Formula	Symmetry	Case	Theory	Remark	ΔE<sub>sub</sub> [eV]
TiLaGe<sub>3</sub>	P6<sub>3</sub>/mmc	Y incorporated on the La sublattice (Y<sub>La</sub>), 1 in every 6 substituted	SevenNet-0 (machine-learned potential)	-	0.6
Mo<sub>3</sub>B<sub>2</sub>	P4/mbm	Co incorporated on the Mo sublattice (Co<sub>Mo</sub>) (12-fold site), 1 in every 18 substituted	PET-OMat-S (machine-learned potential)	-	-0.2
H<sub>4</sub>CdCN<sub>2</sub>OCl<sub>2</sub>	P-1	Br incorporated on the Cl sublattice (Br<sub>Cl</sub>) (2-fold site), 1 in every 8 substituted	r2SCAN+rVV10	-	0.3
PtFe<sub>4</sub>	I4/m	Co incorporated on the Pt sublattice (Co<sub>Pt</sub>), 1 in every 5 substituted	BEEF-vdW	doubtful: it includes the strain energy of another functional's geometry	0.3
AlCu<sub>3</sub>Ti<sub>4</sub>	P4mm	Hf incorporated on the Ti sublattice (Hf<sub>Ti</sub>) (site 2 of 4), 1 in every 16 substituted	PET-MAD-S 1.6 (machine-learned potential)	-	0.1
beta-Ti<sub>4</sub>Bi<sub>2</sub>O<sub>11</sub>	-	Zr incorporated on the Ti sublattice (Zr<sub>Ti</sub>) (site 2 of 2), 1 in every 8 substituted	HSE06	doubtful: it includes the strain energy of another functional's geometry	-0.6
CdCu<sub>2</sub>SiS<sub>2</sub>Te<sub>2</sub>	Fmm2	Bi incorporated on the Te sublattice (Bi<sub>Te</sub>), 1 in every 8 substituted	r2SCAN+SOC	doubtful: it includes the strain energy of another functional's geometry	1.5
Ga<sub>4</sub>NP<sub>2</sub>As	Cm	C incorporated on the N sublattice (C<sub>N</sub>), 1 in every 4 substituted	PBEsol	-	1.8